Simulation summary

## RbTlTe5 (space group #8)
r2SCAN+rVV10 results
distance to the next valence band: 0.87 eV

## C8H7Co2O6P (space group #9)
r2SCAN+rVV10 results
mean Bader charge (Co): 1.42 e
mean Bader charge (H): 0.14 e
mean Bader charge (C): 0.11 e
mean Bader charge (P): 3.64 e
mean Bader charge (O): -1.38 e